clean (111) facet of Cu, reaction SiC4H11* → C4H9* + SiH* + H* at a full inhibitor layer of butylsilane (bound by SiH3(nBu) → SiC4H11* + ½ H2; 6.1 per nm²), 1.48 nm² of surface per supercell
functional: r2SCAN+rVV10
remark: a surface atom is also pulled from its site
net Bader charge of the reacting Cu atom at the TS: 0.26 e
net Bader charge of the reacting Si atom at the TS: 1.42 e
net Bader charge of the reacting C atom at the TS: -0.23 e

amorphous SiO2 with 4.1 OH per nm², reaction O-[C3H9Si]* + LaCp3 → O-La(C5H5)2* + [C3H9Si]C5H5 (LaCp3 = tris(cyclopentadienyl)lanthanum) at a full inhibitor layer of (dimethylamino)trimethylsilane (bound by SiMe3(NMe2) + H* → SiC3H9* + C2H7N; 2.8 per nm²), 1.45 nm² cell, gas at 10 Pa
functional: transition-state theory on rev-vdW-DF2//r2SCAN+rVV10
remark: not checked against measurements; a higher saddle may lie on the way; from a constrained structure, not a true saddle; one patch of a glass that a learned potential made; the slab has a lower form; the true top may be higher; with estimated vibrations
common logarithm of the net per-site reaction rate in s⁻¹ at 150 °C, competition from other reactions ignored: -23.2
common logarithm of the net per-site reaction rate in s⁻¹ at 250 °C, competition from other reactions ignored: -19.1
common logarithm of the net per-site reaction rate in s⁻¹ at 350 °C, competition from other reactions ignored: -16.3

clean (0001) facet of Ru, HfCl4 adsorbed on a full inhibitor layer of butyl(dimethylamino)dimethylsilane (bound by SiMe2(nBu)(NMe2) → SiC8H20N* + ½ H2; 1.9 per nm²), less one molecule per cell,, supercell area 1.57 nm², p_gas = 10 Pa
functional: transition-state theory on rev-vdW-DF2//r2SCAN+rVV10
remark: not checked against measurements; with estimated vibrations
log₁₀ of the equilibrium fractional surface coverage of the undissociated molecule at 250 °C, reactions excluded: 0.0

hydroxylated rutile SnO2(110) carrying 4.7 terminal OH per nm² and 4.7 bridging OH per nm², reaction C3H9OSi* + H* → C3H10OSi at a full inhibitor layer of (dimethylamino)trimethylsilane (bound by SiMe3(NMe2) + H* → SiC3H9* + C2H7N; 2.3 per nm²), 1.29 nm² of surface per supercell
functional: transition-state theory on r2SCAN+rVV10
remark: this method missed its lab check on layers' densities and losses; no saddle was found; sensitive to the slab's thickness
common logarithm of the net per-site reaction rate in s⁻¹ at 150 °C, competition from other reactions ignored: -9.8
common logarithm of the net per-site reaction rate in s⁻¹ at 250 °C, competition from other reactions ignored: -4.3
common logarithm of the net per-site reaction rate in s⁻¹ at 350 °C, competition from other reactions ignored: -0.6
common logarithm of the net per-site reaction rate in s⁻¹ at 450 °C, competition from other reactions ignored: 2.0

bare noncrystalline Al2O3, reaction RuCp2 → Ru(C5H5)* + C5H5* (RuCp2 = bis(cyclopentadienyl)ruthenium), 1.11 nm² of surface per supercell
functional: HSE06-D3(BJ)//r2SCAN+rVV10
remark: r2SCAN+rVV10 missed its lab check on barriers; a lower path may exist; one patch of a glass that a learned potential made
E_TS relative to the separated reactants: 1.38 eV

clean (110) facet of W, tetrakis(dimethylamido)hafnium adsorbed on a full inhibitor layer of dichlorodimethylsilane (bound by SiMe2Cl2 → SiC2H6* + 2 Cl*; 2.0 per nm²), 1.48 nm² of surface per supercell
functional: transition-state theory on r2SCAN+rVV10
remark: not checked against measurements; the inhibitors move aside, over an unknown barrier; with estimated vibrations
activation energy for molecular desorption from the Arrhenius equation at 250 °C: 0.74 eV
log₁₀ of the Arrhenius prefactor for desorption of the intact molecule, in s⁻¹, at 250 °C: 19.1
lg(k_des/s⁻¹), molecular desorption, T = 150 °C: 10.2
lg(k_des/s⁻¹), molecular desorption, T = 250 °C: 11.9
lg(k_des/s⁻¹), molecular desorption, T = 350 °C: 13.1

a-Si3N4 surface bearing 4.3 NH2 groups and 4.3 NH groups per nm², reaction N-H* + Ru(EtCp)2 → N-Ru(EtCp)* + EtCpH (Ru(EtCp)2 = bis(ethylcyclopentadienyl)ruthenium) at a full inhibitor layer of pinacolborane (bound by HBpin + H* → BC6H12O2* + H2; 1.7 per nm²), supercell area 1.16 nm², p_gas = 10 Pa
functional: transition-state theory on ωB97M-V//r2SCAN+rVV10
remark: not checked against measurements; its edge-sharing tetrahedra may be unusually reactive; one patch of a glass that a learned potential made; the slab has a lower form; with estimated vibrations
common logarithm of the net per-site reaction rate in s⁻¹ at 150 °C, competition from other reactions ignored: -27.1
common logarithm of the net per-site reaction rate in s⁻¹ at 250 °C, competition from other reactions ignored: -21.6
common logarithm of the net per-site reaction rate in s⁻¹ at 350 °C, competition from other reactions ignored: -18.2

pristine TiN(100), reaction Ru(cymene)(chd) → Ru(cymene)* + chd* (Ru(cymene)(chd) = (1,3-cyclohexadiene)(p-cymene)ruthenium) at a full inhibitor layer of bis(dimethylamino)dimethylsilane (bound by SiMe2(NMe2)2 → SiC4H12N* + C2H6N*; 1.1 per nm²), 1.78 nm² of surface per supercell
functional: r2SCAN+rVV10
remark: not checked against measurements; an unconfirmed saddle; other bonds change too
E_TS relative to the separated reactants: 1.35 eV
activation barrier from the adsorbed state: 2.19 eV

amorphous HfO2 with 6.7 OH per 100 Å² of surface, reaction O-H* + Mo(NtBu)2(NMe2)2 → O-Mo(NtBu)2(NMe2)* + HNMe2 (Mo(NtBu)2(NMe2)2 = bis(tert-butylimido)bis(dimethylamido)molybdenum), 2.39 nm² of surface per supercell
functional: rev-vdW-DF2//r2SCAN+rVV10
remark: r2SCAN+rVV10 missed its lab check on barriers; one patch of a glass that a learned potential made
activation barrier from the adsorbed state: 0.19 eV
E_TS relative to the separated reactants: -1.04 eV

wurtzite-type CoO(0001) surface with a bridging OH coverage of 5.7 nm⁻² (model of the native oxide of Co), reaction O-[C3H9Si]* + HfCl4 → O-HfCl3* + [C3H9Si]Cl at a full inhibitor layer of (dimethylamino)trimethylsilane (bound by SiMe3(NMe2) + H* → SiC3H9* + C2H7N; 2.8 per nm²), less one molecule per cell,, 1.40 nm² of surface per supercell
functional: optB88-vdW//r2SCAN+rVV10
remark: not checked against measurements; this method nearly closes the oxide's gap
reaction energy to the adsorbed products, relative to the separated reactants: -2.05 eV
reaction energy from the separated reactants to the separated products: -1.42 eV

hydroxylated monoclinic ZrO2(-111), with 4.5 bridging OH per nm², (benzene)(1,3-cyclohexadiene)ruthenium adsorbed, 1.33 nm² cell
functional: ωB97M-V//r2SCAN+rVV10
remark: not checked against measurements
adsorption energy of the intact molecule, negative when bound: -1.11 eV

amorphous WO3 slab with a surface OH density of 4.1 per nm², modeling the native oxide on tungsten, reaction O-H* + Mo(cht)(CO)3 → O-Mo(CO)3(cht·H)* (Mo(cht)(CO)3 = tricarbonyl(cycloheptatriene)molybdenum), 1.46 nm² of surface per supercell
functional: r2SCAN+rVV10
remark: one patch of a glass that a learned potential made
H–C separation at the saddle point for the bond that forms: 1.40 Å
Mo–O separation at the saddle point for the bond that forms: 3.15 Å
d_TS(O–H) of the bond cleaved in the reaction: 1.28 Å
lower bound on the magnitude of the imaginary vibrational frequency at the transition state: 1310 cm^-1
ZPE(TS) − ZPE(separated reactants): -0.11 eV

hydroxylated wurtzite ZnO(0001), with 5.6 bridging OH per nm², reaction O-H* + Hf(NMe2)4 → O-Hf(NMe2)3* + HNMe2 (Hf(NMe2)4 = tetrakis(dimethylamido)hafnium) at a full inhibitor layer of aniline (bound by aniline + OH* → C6H6N* + H2O; 4.9 per nm²), 1.44 nm² cell, gas at 10 Pa
functional: transition-state theory on r2SCAN+rVV10
remark: not checked against measurements; from a constrained structure, not a true saddle; the polar slab has an unscreened field; with estimated vibrations
Arrhenius activation energy at 250 °C, relative to the adsorbed state: 6.46 eV
log10 A (s⁻¹), reaction from the adsorbed state, 250 °C: 7.7
base-10 logarithm of the unimolecular rate constant from the adsorbed state in s⁻¹ at 250 °C: -54.5
log10 of the reactive sticking coefficient at 250 °C: -68.1

amorphous MoO3 with 4.1 OH per nm² (a model of molybdenum's native oxide), carrying the product of Ru(cymene)(chd) → Ru(cymene)* + chd, reaction Ru(cymene)* + H2 → RuH(cymene)* + H* (with that H on an atom that held the fragment), 1.46 nm² cell
functional: r2SCAN+rVV10
remark: not checked against measurements; a lower path may exist; from a constrained structure, not a true saddle; includes a rearrangement of the surface; one patch of a glass that a learned potential made; the precursor's own reaction is doubtful
activation barrier from the adsorbed state: 0.35 eV

2×1-reconstructed Ge(100) with both atoms of each dimer terminated by one H apiece, reaction Ge-H* + MoCl5 → Ge-MoCl4* + HCl, supercell area 1.28 nm², p_gas = 10 Pa
functional: transition-state theory on rev-vdW-DF2//r2SCAN+rVV10
remark: this method missed its lab check on sticking probabilities; an electron probably moves on adsorption
common logarithm of the net per-site reaction rate in s⁻¹ at 150 °C, competition from other reactions ignored: 3.7
common logarithm of the net per-site reaction rate in s⁻¹ at 250 °C, competition from other reactions ignored: 3.1
common logarithm of the net per-site reaction rate in s⁻¹ at 350 °C, competition from other reactions ignored: 2.7
common logarithm of the net per-site reaction rate in s⁻¹ at 450 °C, competition from other reactions ignored: 2.4

clean (0001) facet of Co, reaction [C4H10O3P]* + Ru(tmm)(CO)3 → [C4H10O3P]Ru(tmm)(CO)2* + CO (Ru(tmm)(CO)3 = tricarbonyl(trimethylenemethane)ruthenium) at a full inhibitor layer of butylphosphonic acid (bound by BuPO3H2 → PC4H10O3* + ½ H2; 5.4 per nm²), less one molecule per cell,, 1.47 nm² of surface per supercell
functional: optB88-vdW//r2SCAN+rVV10
remark: not checked against measurements; other bonds change too
reaction energy from the separated reactants to the separated products: 2.60 eV

bare C54 TiSi2(001) surface, reaction C6H9* + H2O → hexyne + OH* at a full inhibitor layer of 3-hexyne (bound by hexyne → C6H9* + H*; 2.6 per nm²), 1.57 nm² of surface per supercell
functional: r2SCAN+rVV10
remark: this method missed its lab check on layers' densities and losses; the slab has a lower form
activation barrier from the adsorbed state: 0.31 eV
E_TS relative to the separated reactants: -0.05 eV
largest local barrier along the path, from an on-path minimum: 0.91 eV
reaction energy to the adsorbed products, relative to the separated reactants: -0.63 eV
reaction energy from the separated reactants to the separated products: 1.00 eV
reaction energy including product desorption, relative to the separated reactants, with the surface annealed: 0.71 eV